DFT results

| compound | symmetry | system | method | remark | result |
|---|---|---|---|---|---|
| hexagonal Co6MgSi6 | P6/mmm, hexagonal | - | r2SCAN | - | density ρ 6.011 g/cm^3; average nearest-neighbor distance 2.336 Å; unit-cell parameter a 4.859 Å; lattice constant c 7.381 Å; mean first-shell distance at the Si site 2.390 Å |
| orthorhombic Ba3Hf2O9Sn | Cmmm, orthorhombic | at a pressure of 10 GPa | r2SCAN | doubtful | direction-averaged hole mass mh (harmonic mean) 1.155 m₀ |
| monoclinic Pb2SSeSn2Te2 | Pm, monoclinic | biaxially strained by -1% in the (001) plane | PBE | - | E(ε) − E(0) 1.275 meV per atom; average in-plane stress (σxx + σyy)/2 (tensile > 0) -0.657 GPa |
| Ag5NiSn2 | Pmm2 | - | PBEsol | - | lowest optical phonon frequency at Γ (imaginary shown as negative) 45.77 cm^-1 |
| orthorhombic O5SnW | Pmc2_1, orthorhombic | uniaxially strained by +1% along [001] | r2SCAN+SOC | - | V/N 15.9 Å³ per atom |
| tetragonal Hf2S6SrW2 | P4/mmm, tetragonal | - | PET-OMAD-S (machine-learned potential) | - | formation energy -1.05 eV atom⁻¹ |
| tetragonal O6Sn2TiZr | P4mm, tetragonal | - | PBE | - | CBM effective mass 0.34 m₀ |
| orthorhombic GaNi2Sb | Pmn2_1, orthorhombic | uniaxially strained by -1.2% along [001] | MACE-MPA-0 (machine-learned potential) | - | V/N 15.5 Å³ per atom |
| CoPt2NiAl4 | Amm2 | +1.5% biaxial strain in the (001) plane | PBEsol | - | D(E) averaged from about 0.2 eV below to about 0.2 eV above EF 0.503 states/eV per atom; E(ε) − E(0) 4.963 meV per atom; average in-plane stress (σxx + σyy)/2 (tensile > 0) 3.945 GPa |
| orthorhombic GeO4Ti | Cmmm, orthorhombic | - | PBEsol | - | calculated Eg 1.16 eV |
| A15 V3Si | Pm-3n | - | r2SCAN | - | D(E) averaged from about 0.2 eV below to about 0.2 eV above EF 1.421 states/eV per atom |
| Ag4Cu3Sn3 | Amm2 | at 10 GPa | r2SCAN | - | D(E) averaged from about 0.2 eV below to about 0.2 eV above EF 0.267 states/eV per atom |